compound; case; functional; remark; initial-state Ga 1s binding-energy shift (relative to its element's mean in the defect-free film) [eV]; initial-state Ga 1s binding-energy shift (relative to the same atom without the defect) [eV]
amorphous multicomponent oxide with In, Ga and Zn cations in a mole ratio of 1:4:1; "Ga atom (bonded to 4 O; to 5 O without the defect; 2.34 Å from the defect) at interstitial H (charge -1; as a hydroxyl; nearest metals Ga at 2.3 Å, Ga at 2.5 Å, Ga at 2.5 Å, Ga at 2.6 Å and Ga at 2.7 Å)"; r2SCAN; "not checked against measurements; a learned potential made the glass; it may ionize in a larger cell; metals trap two of the electrons, and in HSE06 such forms are almost never as stable as charge +1; without the cell's charged background, about 0.2 eV higher per unit of positive charge; with the core hole its sign may differ"; 0.15; 0.43
amorphous In-Ga-O with In:Ga = 1:1; "Ga atom (neighbours O at 1.80, 1.82, 1.85 and 1.93 Å; nearest metal In at 3.00 Å; 3.06 Å from the defect) at interstitial H (charge +1; as a hydroxyl; nearest metals In at 2.5 Å, Ga at 2.5 Å, Ga at 2.7 Å, Ga at 3.1 Å and Ga at 3.1 Å)"; r2SCAN; "not checked against measurements; a learned potential made the glass; includes a lasting rearrangement of the glass; without the cell's charged background, about 0.2 eV higher per unit of positive charge; with the core hole its sign may differ"; 0.59; 0.31
amorphous In-Ga-O with In:Ga = 1:5; "Ga atom (neighbours O at 1.88, 1.92, 1.93 and 1.94 Å; H at 1.69 Å; nearest metal Ga at 2.80 Å; 1.69 Å from the defect) at an O vacancy holding one H (charge +1; as H on metal; the missing O was bonded to 4 Ga; nearest metals Ga at 1.9 Å, Ga at 2.1 Å, Ga at 2.5 Å, Ga at 2.7 Å and Ga at 3.0 Å)"; r2SCAN; "not checked against measurements; a learned potential made the glass; the structure isn't a minimum in HSE06; includes a lasting rearrangement of the glass; without the cell's charged background, about 0.2 eV higher per unit of positive charge; with the core hole its sign may differ"; 0.04; 0.13
amorphous Ga-Zn-O with Ga:Zn = 2:1; "Ga atom (bonded to 4 O; 3.09 Å from the defect) at an O vacancy (charge +2; the missing O was bonded to 2 Ga and 1 Zn; nearest metals Ga at 2.1 Å, Zn at 2.1 Å, Ga at 2.5 Å, Zn at 2.8 Å and Ga at 3.1 Å)"; r2SCAN; "not checked against measurements; a learned potential made the glass; includes a lasting rearrangement of the glass; without the cell's charged background, about 0.2 eV higher per unit of positive charge; with the core hole its sign may differ"; 0.14; 0.34
amorphous Ga-Zn-O with Ga:Zn = 5:1; "Ga atom (bonded to 4 O; 3.23 Å from the defect) at interstitial H (charge -1; as a hydroxyl; nearest metals Ga at 2.4 Å, Ga at 2.5 Å, Ga at 2.8 Å, Ga at 3.0 Å and Ga at 3.2 Å)"; r2SCAN; "not checked against measurements; a learned potential made the glass; metals trap two of the electrons; includes a lasting rearrangement of the glass; without the cell's charged background, about 0.2 eV higher per unit of positive charge; with the core hole its sign may differ"; -0.15; 0.03
amorphous Ga2O3; "Ga atom (bonded to 4 O; 3.58 Å from the defect) at an O vacancy (charge +2; the missing O was bonded to 3 Ga; nearest metals Ga at 1.6 Å, Ga at 2.0 Å, Ga at 2.1 Å, Ga at 3.6 Å and Ga at 3.6 Å)"; r2SCAN; "not checked against measurements; a learned potential made the glass; includes a lasting rearrangement of the glass; without the cell's charged background, about 0.2 eV higher per unit of positive charge; with the core hole its sign may differ"; 0.20; -0.22